Calculated properties

Task: estimate the PBEsol result for diffusion of silicon along the Σ3 (112)[1-10] symmetrical tilt grain boundary in face-centered cubic rhodium (remark: the same calculation in r2SCAN missed its lab check).
Answer: Si_Rh–V_Rh pair migration barrier along [1-10] 1.02 eV, Si_Rh–V_Rh pair migration barrier along [11-1] 0.98 eV, E_m of the Si interstitial/interstitialcy along [1-10] 1.40 eV and E_m of the Si interstitial/interstitialcy along [11-1] 2.40 eV

Task: estimate the PBEsol result for Si diffusion along the coincident-site Rh(111)/SiO2(0001) heterointerface (O-terminated α-quartz SiO2) (coincidence-site match of 13:4 surface cells, θ = 13.9°, SiO2 strain -1.5%, -1.5%) (remark: the same calculation in r2SCAN missed its lab check; an idealized interface).
Answer: Si_Rh–V_Rh pair migration barrier along [-101] 1.45 eV and Si_Rh–V_Rh pair migration barrier along [1-21] 1.45 eV

Task: estimate the r²SCAN result for Si hopping along the Rh/TiN coincidence interface (Rh(111) ∥ TiN(111), Ti-terminated) (coincidence-site match of 16:13 surface cells, θ = 13.9°, TiN strain -0.4%, -0.4%) (remark: this method missed its lab check; an idealized interface).
Answer: Si_Rh–V_Rh pair migration barrier along [-101] 1.28 eV and Si_Rh–V_Rh pair migration barrier along [1-21] 1.28 eV